Calculated properties

| compound | case | theory | remark | core-level Hf 4f7/2 binding energy (from the vacuum level of the adsorbate-free surface, calibrated to one measured line) [eV] |
|---|---|---|---|---|
| F-terminated m-HfO2(-111) (18.3 F nm⁻²) | surface Hf atom (bonded to 3 O and 4 F, and to O of the adsorbate; 2.1 Å below the adsorbate-free surface's top heavy atom) beside intact adsorbed acetone, 0.76 nm⁻² coverage | HSE06 ΔSCF on r²SCAN+rVV10 geometries | its lab check passed, but had no case like this; the surface is metastable, as it has a lower form; its calibration, in a metal, may not carry over; a bond of the surface opens; less sure for a transition metal in a compound | 24.93 |